Calculated properties

Compound  Case  Theory  Aluminum–fluorine distance for the bond that the reaction forms [Å]  Mayer bond order of the Al–F bond formed in the reaction
reactant-side complex (gas-phase ligand exchange, SiF2(CH3)2 + Al(CH3)3 → SiF(CH3)3 + Al(CH3)2F)  S = 0  ωB97X-D3(BJ)  2.09  0.25
exit-channel complex of the gas-phase WHF5 + AlH3 → WH2F4 + AlH2F ligand exchange  S = 0  ωB97X-D3(BJ)  1.82  0.61